Simulation summary

Formula, Symmetry, Method, Index of refraction, n_max − n_min, measured
Mg2NiWO6, R3, "HSE06, on the structure from r2SCAN+U+rVV10, of the electrons alone, at long wavelengths", 2.068, 0.011, -
Ta₂Ba₄O₉, "P-6, no. 174", "r2SCANh, of the electrons alone, at long wavelengths", 1.888, 0.093, -
SrLaMgRuO6, P21, "HSE06, on the structure from r2SCAN, of the electrons alone, at long wavelengths", 2.194, 0.013, -
V₂O₅ (vanadium pentoxide), "Pmmn, no. 59", "HSE06, of the electrons alone, at long wavelengths", 1.992, 0.451, refractive index = 2.42